First-principles data

According to DFT-r2SCAN, Ti3ZrS7O (No. 8) (remark: doubtful: it includes the strain energy of another functional's geometry) has an energy of mixing from ZrTi3O8 and ZrTi3S8 in the Cm structure of 34.12 meV/atom.